Formula; Space group; Theory; Remark; top zone-centre optical mode [cm⁻¹]
Au₅LaS₄; P-1, no. 2; PET-MAD-S 1.6 (machine-learned potential); without LO-TO splitting; 355